Compound & Space group & Case & Functional & Result \\
\hline
BaNbF7 & P2_1/m, no. 11 & gap: HSE06, wavelength: 589, thickness: 500 & r2SCAN+rVV10 with independent particles and HSE06's gap, at 589 nm & refractive index at 589 nm, if that lies below the direct gap 1.62; birefringence at 589 nm, if that lies below the direct gap 0.015 \\
AlTi3V2N3 & P4/mmm & (112) surface & r²SCAN & surface energy 2.0 J/m2 \\
K$_{3}$In$_{13}$As$_{10}$ & R3m & - & HSE & calculated band gap 0.4 eV \\
CaPtHf$_{2}$O$_{6}$ & Cmmm & - & r²SCAN & net moment 0.0 μB/atom \\